At the r2SCAN level, Ba2TeH2 (space group I4/mmm) shows a ΔHf of -1.23 eV atom⁻¹.